Computed values

CuH₂N (space group P4̄2₁m) by LDA (remark: doubtful: it relaxed to a cell whose proportions differ from the given one's by over 8%) -> volume 6.6 Å³/atom
Cu₂Ga₂Se₃S (space group C2) by HSE -> highest zone-centre vibration of the computed cell 335.1 cm⁻¹, energy of mixing from CuGaSe2 and CuGaS2 in the I-42d structure 4.398 meV/atom
CaSO₂ (space group Aea2) by GGA-PBEsol -> hole mass (harmonic mean over directions) 1.578 m_e, shear modulus (Hill average) 19.08 GPa, Young's modulus (Hill average) 52.23 GPa, highest zone-centre vibration of the computed cell 819.8 cm⁻¹, Poisson's ratio (Hill average) 0.369, longitudinal speed of sound in a polycrystal 5.431 km/s
LiRhF₄ (space group Cmmm) by HSE06+D3(BJ) -> calculated band gap 3.64 eV